{"formula": "H|Si1Ge1|Br at −2.8% strain with 12×10¹² electrons per cm²", "xc": "Our DFT code (LDA, charged gate)", "Stark shift of the band gap [meV]": -73, "capacitance-equivalent thickness t_CET [nm]": 1.62}
{"formula": "H|Si4|CH3 at +0.5% strain with 17×10¹² electrons per cm²", "xc": "VASP (PBE, rigid bands)", "Stark shift of the band gap [meV]": -47}